| Crystal | Space group | Case | Theory | Remark | Highest-frequency Γ mode without LO–TO splitting [cm-1] |
|---|---|---|---|---|---|
| Ga4P2AsSb | R3m | - | GGA-PBE | without LO-TO splitting | 343 |
| WSe2 | - | 2D sheet | rSCAN | without LO-TO splitting | 309 |
| marcasite-type OsP2 | Pnnm | - | r²SCAN | without LO-TO splitting | 539 |
| ZrIn | Pm-3m | - | PET-OMat-S (machine-learned potential) | without LO-TO splitting | 164 |